Simulation summary

PBEsol+D3 predicts that CdZn2HgS3Se (space group P1) (remark: doubtful: it includes the strain energy of another functional's geometry) has a formation energy of -0.61 eV/atom.

PBEsol gives Ga8P2As4BiSb (space group I-42m) a formation energy of -0.22 eV/atom.

PBEsol gives CoHfYAs2 (space group P63mc) a formation energy of -1.15 eV/atom.

PET-OMat-S (machine-learned potential) predicts that AgPd3Te (space group P21/m) has a formation energy of -0.20 eV/atom.

PET-MAD-S 1.6 (machine-learned potential) predicts that Fr3K2AgSbP (space group R3m) has a formation energy of -0.39 eV/atom.

r2SCAN predicts that Al7RhCoCu2 (space group C2) has a formation energy of -0.40 eV/atom.

r2SCAN predicts that Ga3AlPt4Ti4Li4 (space group I4mm) has a formation energy of -0.58 eV/atom.

r2SCAN predicts that Ba4SrAu2O8 (space group I4/mmm) has a formation energy of -2.14 eV/atom.

HSE06 predicts that Pb4CaTe4Se (space group I4/m) has a formation energy of -0.77 eV/atom.

r2SCAN gives Co3RhMn4 (space group I4/mmm) a formation energy of -0.20 eV/atom.

GAM gives NiAsO4 (space group I41md) (remark: doubtful: it includes the strain energy of another functional's geometry) a formation energy of -0.66 eV/atom.

r2SCAN gives Ti4GaC2Se (space group P-6m2) a formation energy of -1.05 eV/atom.